crystal & symmetry & case & method & remark & result \\
\hline
near-interface Ga dangling bond with three N back-bonds at Si3N4/GaN(1-100) & - & 0.6 angstroms inside the GaN from interface 1 & TASK & one site in one model; one charge is only metastable; the same calculation in HSE06 failed its lab check on Si and SiC & E(0/-1) − EV, with EV of GaN 3.34 eV \\
reaction SiH3N(CH3)2* → N(CH3)2* + SiH3* on Si-terminated IrSi(011) (axes b < a < c) precovered with 3.8 N(CH3)2 per nm² & - & 1.57 nm² of surface per periodic cell & harmonic transition-state theory on RPBE//rev-vdW-DF2 & the layer rearranges into a higher form than its reference, and a lower one may exist; any barrier to entering the layer is left out; only an estimate, as no saddle converged; may be too fast, as any rise to the separated fragments isn't counted & log₁₀ of the reaction probability per gas-surface collision at 300 °C, without blocking by the layer -23.5 \\
bare Cu(111) slab & - & one impact of a neutral 50 eV Ar atom, normal incidence, impact line 1.39 Å from one top Cu atom and 1.43 Å from another top Cu atom, slab at 0 K, at peak force on the projectile & r2SCAN & not checked against measurements; one trajectory, not a mean & relative potential energy (reference: substrate at rest, projectile far from the surface) 21.78 eV \\
Ti & P63/mmc & iron substitutional & r2SCAN & - & Fe magnetic moment 2.91 μB; defect relaxation volume -5.1 Å³; minimum Fe-Ti distance 2.83 angstrom \\
a-GaZnO (Ga:Zn = 1:5) & - & O atom (bonded to 1 Ga and 3 Zn at 1.86 to 2.20 Å), defect-free, melt-quenched sample 5 & r2SCAN with semicore states & such values missed their lab check; a learned potential made the glass & nuclear quadrupole coupling constant C_Q of ¹⁷O -2.56 MHz \\
OsAl & Pm-3m & free-standing 0.75 nm thick (100) film, 5 atomic layers, both faces Al-terminated & r2SCAN & - & relaxed interlayer spacing d_1,2 (layers numbered from the top) 1.254 angstrom; relaxed interlayer spacing d_2,3 (layers numbered from the top) 1.555 angstrom; relaxed interlayer spacing d_3,4 (layers numbered from the top) 1.555 angstrom \\
normal spinel Al2MgO4 & - & potassium substitutional on aluminum & DD-RSH-CAM & the host's gap may be too wide & (1+/2+) double donor level above the valence band 1.69 eV; (1+/2+) double donor level below the conduction band 7.55 eV; (0/1+) donor level above the valence band 2.35 eV; (0/1+) donor level below the conduction band 6.88 eV; (1-/0) acceptor level above the valence band 3.23 eV; (1-/0) acceptor level below the conduction band 6.00 eV \\
monoclinic HfO2 & P21/c & Ca on Hf's site next to Ta on Hf's site, charge 0, spin 1/2, about C1 symmetry, nucleus: Hf with 7 O at 2.02 to 2.36 Å, 2.04 Å from the atom with the most spin & HSE06 & this charge is never the stable one; the isotropic part lacks core polarization & hafnium-177 hyperfine interaction tensor eigenvalue closest to zero -24.6 MHz; intermediate-magnitude principal value of the ¹⁷⁷Hf hyperfine tensor -26.2 MHz; hafnium-177 hyperfine interaction tensor eigenvalue farthest from zero -28.6 MHz \\
SiHCl3 adsorbed on Si-terminated PtSi(011) (axes b < a < c) precovered with 3.8 CH2CHCH2 per nm² & - & 1.58 nm² of surface per periodic cell & optB88-vdW//rev-vdW-DF2 & the same calculation in rev-vdW-DF2 missed its lab check on clean surfaces & surface binding energy of the adsorbate, Eb (negative if bound) -0.60 eV; shift in adsorption energy vs. the clean surface (positive if weaker) -0.10 eV \\
the reaction Pt(CH3)2(cod)* + O* → Pt(CH3)2* + cyclo[CH(O)CH2CH2CHCHCH2CH2CH]* on Pt(111) & - & cod: 1,5-cyclooctadiene & optB88-vdW//rev-vdW-DF2 & this method puts whole depositions too far uphill & surface reaction energy ΔE, each adsorbate in its own cell -0.19 eV \\
GaN(10-10) with one OH on each top Ga and one H on each top N, after adsorption of 8.1 HF per nm² & - & simulation cell with a 0.99 nm² cross-section parallel to the surface & r2SCAN+rVV10 & a rebuilt layer, which a real surface needn't reach & HOMO level of the slab's upper half relative to vacuum -5.33 eV; LUMO level of the upper half of the slab relative to vacuum -2.46 eV \\
amorphous As2Se3 & - & one He atom, at one cell's bottleneck, centred 1.68 Å from the nearest atom of the undisturbed glass, closest contact He to As 2.70 Å & PBE0-D3(BJ) on r2SCAN+rVV10 geometries & not checked against measurements; a learned potential made the glass; a lower path may be missing & permeation activation energy EP (maximum along the most favorable pathway through the glass, measured from the free gas) 0.56 eV; ETS − E_min for diffusion (TS: highest point of the easiest path through the glass, min: lowest-energy site) 0.56 eV \\
additional O atom in a-Ta50Si20N30 & - & before zero-point correction, for one supercell, atom in its lowest-energy position 2.06 Å, 2.16 Å, 2.16 Å and 2.17 Å from four nearby Ta atoms & RPBE on rescaled r2SCAN geometries & not checked against measurements; a most stable site has a host atom moved to another place, and a lower one may have been missed; a learned potential made the glass & E_sol (most stable site, per atom, vs. triplet O2 gas) -3.25 eV \\
4H-CSi & - & complex formed by a magnesium substitutional on silicon and the oxygen interstitial, 4H host, complex of charge 0 spanning the C site (4 Si atoms 1.88–1.90 Å away) and the Si site (4 C atoms 1.88–1.89 Å away) & r2SCAN & such values missed their lab check & Si 2p core-electron binding energy shift ΔCEBE referenced to defect-free bulk (initial-state model, mean of 2 atoms at a distance of 3.6 Å from the defect centre) -0.30 eV; C 1s core-electron binding energy shift ΔCEBE referenced to defect-free bulk (initial-state model, mean of 2 atoms at a distance of 3.7 Å from the defect centre) 0.22 eV; Si 2p binding energy shift relative to defect-free bulk in the initial-state approximation (single atom 3.9 Å from the defect centre) 0.03 eV; C 1s binding energy shift relative to defect-free bulk in the initial-state approximation (single atom 4.2 Å from the defect centre) 0.33 eV; C 1s binding energy shift relative to defect-free bulk in the initial-state approximation (single atom 4.3 Å from the defect centre) 0.31 eV \\
β-Si3N4(0001) with 6.0 OH and 6.0 NH per nm² & - & etch step (*N)2(*NH)Si(OH) + H2O(g) → (*N)(*NH)Si(OH)2 + *NH (H2O breaking the Si-N back bond (to *N), with a neighbouring group of the surface as the proton's relay), 1.50 nm² cell & r2SCAN+rVV10 & the saddle may be that of another motion; the surface is metastable, as it has a lower form & zero-point energy term ΔZPE in the reaction barrier from the adsorbed state 0.01 eV; ZPE correction to the transition-state energy relative to the separated reactants 0.11 eV \\
gas-phase abstraction step Co(TMEDA)Cl2 + NH2 → Co(CH3N(CH3)CH2CHN(CH3)CH3)Cl2 + NH3 & - & tmeda: tetramethylethylenediamine & PBE0-D3(BJ)//ωB97X-D3(BJ) & the same calculation in ωB97M-V missed its lab check on activation energies; spin-contaminated & ΔH‡(298 K) relative to separated reactants on the triplet surface -22.8 kJ mol⁻¹ \\